Calculated properties

At the rVV10 level, monoclinic VPtSe2Te2 (No. 8) (120° spin-spiral state) shows a mean distance to the nearest neighbour of 2.555 Å.
At the r2SCAN level, infinite-layer LaNiO2 (under uniaxial strain of +2.4% in the [001] direction, other dimensions fixed) shows a mean distance to the nearest neighbour of 2.136 Å, a shortest distance from O to its first shell of neighbours of 1.973 Å and a longest distance from O to its first shell of neighbours of 1.973 Å.
At the r2SCAN level, orthorhombic Ta3W2Mo (No. 65) (biaxially strained by +1% in the (100) plane, cell otherwise fixed) shows a mean distance to the nearest neighbour of 2.805 Å, a shortest distance from W to its first shell of neighbours of 2.806 Å and a longest distance from W to its first shell of neighbours of 2.825 Å.
According to HSE06, rhombohedral CSi5 (No. 155) (biaxially strained by +1% in the (0001) plane, cell otherwise fixed) has a mean distance to the nearest neighbour of 2.039 Å, a shortest distance from C to its first shell of neighbours of 1.749 Å and a longest distance from C to its first shell of neighbours of 1.749 Å.
According to r2SCAN, monoclinic Ti2Al2C3 (No. 12) (strained +6.75% in shear between [001] and [010]) has a mean distance to the nearest neighbour of 2.035 Å, a shortest distance from Ti to its first shell of neighbours of 2.069 Å and a longest distance from Ti to its first shell of neighbours of 2.266 Å.
At the HSE06+D3 level, Ar (R-3m) (remark: doubtful: two programs disagree under rVV10) shows a mean distance to the nearest neighbour of 3.909 Å, a lattice constant a of 3.914 Å, a lattice constant c of 28.72 Å and a shortest distance from Ar to another atom of 3.909 Å.
At the r2SCAN level, tetragonal YFe2Ge2 (No. 139) (at the lattice parameters of YPt2Ge2) shows a mean distance to the nearest neighbour of 2.640 Å and a mean distance from the Fe site to its 4 nearest neighbours of 2.480 Å.
At the r2SCAN level, monoclinic Y4SeTe5 (No. 12) (biaxially strained by +2.4% in the (010) plane, cell otherwise fixed) shows a mean distance to the nearest neighbour of 3.022 Å, a shortest distance from Se to its first shell of neighbours of 3.091 Å and a longest distance from Se to its first shell of neighbours of 3.190 Å.
At the r2SCAN level, FeCo2Pb (Fm-3m) (on the lattice of FeCo2Ga) shows a mean distance to the nearest neighbour of 2.456 Å and a mean distance from the Pb site to its 8 nearest neighbours of 2.456 Å.
According to PBEsol, MgV2S4 (Fd-3m) (spins tetrahedral) has a mean distance to the nearest neighbour of 2.403 Å.
According to r2SCAN, tetragonal CaRuFeP2 (No. 119) (at the lattice parameters of SrRuFeP2) has a mean distance to the nearest neighbour of 2.462 Å and a mean distance from the Ca site to its 16 nearest neighbours of 3.360 Å.
At the r2SCAN level, tetragonal AlAg5Zn2 (No. 139) (at the lattice parameters of MgAg5Zn2) shows a mean distance to the nearest neighbour of 2.782 Å and a mean distance from the Al site to its 14 nearest neighbours of 2.966 Å.
At the r2SCAN level, orthorhombic Sn2Si2CGe3 (No. 35) (strained +3% in shear between [001] and [010]) shows a mean distance to the nearest neighbour of 2.231 Å, a shortest distance from Sn to its first shell of neighbours of 2.296 Å and a longest distance from Sn to its first shell of neighbours of 2.599 Å.
At the r2SCAN level, monoclinic Ti2W5 (No. 12) (under uniaxial strain of +1.6% in the [010] direction, other dimensions fixed) shows a mean distance to the nearest neighbour of 2.725 Å, a shortest distance from Ti to its first shell of neighbours of 2.759 Å and a longest distance from Ti to its first shell of neighbours of 3.224 Å.
At the PBEsol level, tetragonal Fe5GaSi2 (No. 139) (at the lattice parameters of Fe5GaGe2) shows a mean distance to the nearest neighbour of 2.442 Å and a mean distance from the Si site to its 8 nearest neighbours of 2.442 Å.
According to PBEsol, Mn3FePt4 (P4/mmm) (on the lattice of Mn3FeCo4) has a mean distance to the nearest neighbour of 2.429 Å and a mean distance from the Pt site to its first shell of neighbours of 2.533 Å.
At the r2SCAN level, hexagonal MoGa2 (No. 180) (biaxially strained by +1.5% in the (0001) plane, cell otherwise fixed) shows a mean distance to the nearest neighbour of 2.678 Å, a shortest distance from Ga to its first shell of neighbours of 2.653 Å and a longest distance from Ga to its first shell of neighbours of 3.184 Å.
At the HSE06 level, cubic MgZnCo4S8 (No. 216) (biaxially strained by -3% in the (111) plane, cell otherwise fixed) shows a mean distance to the nearest neighbour of 2.234 Å, a shortest distance from S to its first shell of neighbours of 2.207 Å and a longest distance from S to its first shell of neighbours of 2.327 Å.
At the HSE06 level, Ta4Ir5Bi5 (I-4) (on the lattice of Ta4Ir5Sb5) shows a mean distance to the nearest neighbour of 2.588 Å and a mean distance from the Bi site to its first shell of neighbours of 2.915 Å.
At the PBEsol level, hexagonal Zr2Fe3Co (No. 194) (at the lattice parameters of Nb2Fe3Co) shows a mean distance to the nearest neighbour of 2.466 Å and a mean distance from the Zr site to its 16 nearest neighbours of 2.795 Å.
At the r2SCAN level, orthorhombic Ba4NiAgO8 (No. 65) (under uniaxial strain of +2% in the [100] direction, other dimensions fixed) shows a mean distance to the nearest neighbour of 2.169 Å, a shortest distance from Ba to its first shell of neighbours of 2.639 Å and a longest distance from Ba to its first shell of neighbours of 2.943 Å.
At the HSE06 level, monoclinic Ba2Ge2AsP3 (No. 5) (under uniaxial strain of +1.6% in the [001] direction, other dimensions fixed) shows a mean distance to the nearest neighbour of 2.573 Å, a shortest distance from P to its first shell of neighbours of 2.335 Å and a longest distance from P to its first shell of neighbours of 2.343 Å.
According to r2SCAN, tetragonal TaRhCoCd (No. 119) (at the lattice parameters of TaRhCoZn) has a mean distance to the nearest neighbour of 2.623 Å and a mean distance from the Cd site to its 12 nearest neighbours of 2.697 Å.
According to r2SCAN, monoclinic Zr6CN5 (No. 12) (under uniaxial strain of +2% in the [010] direction, other dimensions fixed) has a mean distance to the nearest neighbour of 2.296 Å, a shortest distance from Zr to its first shell of neighbours of 2.273 Å and a longest distance from Zr to its first shell of neighbours of 2.363 Å.